First-principles data

| compound | space group | system | functional | result |
|---|---|---|---|---|
| CrMn2Ni | Fm-3m | - | MACE-MPA-0 (machine-learned potential) | lowest q = 0 optical phonon frequency ν_opt (minus sign if imaginary) 194.3 cm^-1 |
| MoAs2 | C2/m | shear strain of +2.25% between the [001] and [010] directions | PBEsol | lowest q = 0 optical phonon frequency ν_opt (minus sign if imaginary) 138.7 cm^-1 |
| LaPtNiSn | R3m | - | PBEsol | lowest q = 0 optical phonon frequency ν_opt (minus sign if imaginary) 76.71 cm^-1; ρ_ph(300 K) in the ab plane 19.87 micro-ohm cm; e-ph resistivity at 300 K (I ∥ c) 71.47 micro-ohm cm; electron-phonon interaction constant lambda 0.483; electron mean free path at 300 K 5.936 nm |
| SiN3Cl | P21/m | - | PBEsol | lowest q = 0 optical phonon frequency ν_opt (minus sign if imaginary) 31.07 cm^-1; one-third of the trace of the high-frequency dielectric tensor 3.627; n_∞ (orientational average) 1.904 |